Calculated properties

[SOGGA] NbLu₂NaO₆ in R3: ⟨ε∞⟩ = 4.313, static refractive index n(0) averaged over directions = 2.077, linear birefringence (e-ray index minus o-ray index) = -0.058
[r²SCAN] Fr2CdH4 in I4/mmm: ⟨ε∞⟩ = 4.324, static refractive index n(0) averaged over directions = 2.079, linear birefringence (e-ray index minus o-ray index) = -0.169
[r2SCAN+D3(BJ)] Ga₂CaSb₂O₇ in R32: ⟨ε∞⟩ = 3.588, static refractive index n(0) averaged over directions = 1.894, linear birefringence (e-ray index minus o-ray index) = -0.160
[GGA-PBEsol] Ca₂SrBaI₈ in Immm: ⟨ε∞⟩ = 3.629, static refractive index n(0) averaged over directions = 1.905
[r2SCAN+D3(BJ)-ATM] BeMgH₂F₂ in C2: ⟨ε∞⟩ = 1.889, static refractive index n(0) averaged over directions = 1.375
[GGA-PBEsol] Cs4Ba3SrBi4 in I-42m (remark: doubtful): ⟨ε∞⟩ = 7.355, static refractive index n(0) averaged over directions = 2.712
[DFT-LDA] ordered Mg₀.₂₅Cd₀.₇₅S in P-43m: ⟨ε∞⟩ = 5.756, static refractive index n(0) averaged over directions = 2.399, linear birefringence (e-ray index minus o-ray index) = 0.000
[GGA-PBEsol] K2HfF4Cl2 in C2/m: ⟨ε∞⟩ = 2.417, static refractive index n(0) averaged over directions = 1.555
[GGA-PBEsol] K₂SCl₄I₂ in I4/m: ⟨ε∞⟩ = 4.966, static refractive index n(0) averaged over directions = 2.228
[GGA-PBEsol] In2P2S2Te5Se in P1, +1% uniaxial strain along [010], other dimensions held (remark: doubtful): ⟨ε∞⟩ = 12.04, static refractive index n(0) averaged over directions = 3.469
[GGA-PBEsol] FrRbLuInI6 in F-43m: ⟨ε∞⟩ = 4.408, static refractive index n(0) averaged over directions = 2.099, linear birefringence (e-ray index minus o-ray index) = 0.000
[r²SCAN] Ga₂CaSiP₄ in I-42m (remark: doubtful): ⟨ε∞⟩ = 9.423, static refractive index n(0) averaged over directions = 3.070